Calculated properties

[r²SCAN + spin-orbit coupling] Fe2Sr2Si2C (space group C2/m): orbital moment μL of Fe for spins parallel to [1 0 −0.03] = 0.045 Bohr magnetons, orbital moment μL of Si for spins parallel to [1 0 −0.03] = -0.002 Bohr magnetons, orbital moment μL of Fe for spins parallel to [0.40 0 1] = 0.020 Bohr magnetons, orbital moment μL of Si for spins parallel to [0.40 0 1] = -0.001 Bohr magnetons
[r²SCAN+U on a learned potential's paths] CrFeMg30O32 (space group Pmmm), Mg vacancy (Va_Mg) diffusion, ion charge: 2, path: the easiest that leads in all three directions: energy barrier for 3D migration = 2.27 eV
[r²SCAN + spin-orbit coupling] MnHgCs2Cl6 (space group Fm-3m): anisotropy constant K = 0.00 MJ/m³, magnetic anisotropy energy (MAE) = 0.0001 meV per magnetic atom
[r²SCAN + spin-orbit coupling] YCo4Al (space group P-6m2): m_orb(Y) for M ∥ c = -0.025 Bohr magnetons, m_orb(Al) for M ∥ c = -0.001 Bohr magnetons, Y orbital moment for magnetization along the a axis = -0.019 Bohr magnetons, Al orbital moment for magnetization along the a axis = -0.002 Bohr magnetons
[r2SCAN meta-GGA] CrMo3 (space group Fm-3m): mean spins by Hirshfeld partitioning (Cr) = 1.17 μB
[r2SCAN meta-GGA] V2O5 (vanadium pentoxide) (space group Cc): root-mean-square displacement of V along one axis at 298 K = 0.099 Å, root-mean-square displacement of O along one axis at 298 K = 0.128 Å
[r2SCAN meta-GGA] Zn3HgCs2F12 (space group C2/m): electric field gradient (EFG) Vzz at mercury nuclei = 10.5 ×10²¹ V/m², quadrupole asymmetry parameter for mercury = 0.48
[r²SCAN+rVV10] PuAuTlSe3 (space group Cmcm): calculated band gap in the presence of spin-orbit coupling = 0.13 eV
[r2SCAN meta-GGA] Ir2Ti6N (space group C2/m): electric field gradient (EFG) Vzz at iridium nuclei = 8.71 ×10²¹ V/m², quadrupole asymmetry parameter for iridium = 0.67, Ir NQCC (absolute value) = 172 MHz, highest-frequency Ir NQR line = 92.2 MHz
[r²SCAN with HSE06 band edges] Cs2HfF6 (cesium hexafluorohafnate) (space group P-3m1), substitutional Sc impurity at the Hf site (Sc_Hf), in the growth that favours it most (remark: further charges may be stable): defect formation energy E^f for a mid-gap Fermi level = -0.97 eV
[r2SCAN meta-GGA] AlZn6Ba12 (space group Im-3): Zn NQCC (absolute value) = 9.50 MHz, highest-frequency Zn NQR line = 2.55 MHz, electric field gradient (EFG) Vzz at aluminum nuclei = 0.00 ×10²¹ V/m²
[r²SCAN+rVV10] Al3AsTe3 (space group Cm): root-mean-square displacement of aluminum atoms along a at 298 K = 0.105 Å, square root of the b-axis mean-square displacement of Al at 298 K = 0.107 Å, rms vibrational amplitude of aluminum in the c direction at 298 K = 0.107 Å, root-mean-square displacement of arsenic atoms along a at 298 K = 0.094 Å, square root of the b-axis mean-square displacement of As at 298 K = 0.097 Å, rms vibrational amplitude of arsenic in the c direction at 298 K = 0.097 Å